{"formula": "Bi2InSbS6", "sg": "R3m", "xc": "PBE+D3(BJ)", "hole mass (harmonic mean over directions) [m_e]": 0.634}
{"formula": "rhombohedral Sn₂AuCoZr₂", "sg": "R3m", "xc": "DFT-PBE", "remark": "doubtful", "hole mass (harmonic mean over directions) [m_e]": 0.530}
{"formula": "trigonal Be₂CaN₂", "sg": "P3̄m1", "xc": "rSCAN", "hole mass (harmonic mean over directions) [m_e]": 0.556}
{"formula": "orthorhombic Mo₃WTe₈", "sg": "Pmm2", "xc": "DFT-r2SCAN", "remark": "doubtful", "hole mass (harmonic mean over directions) [m_e]": 1.320}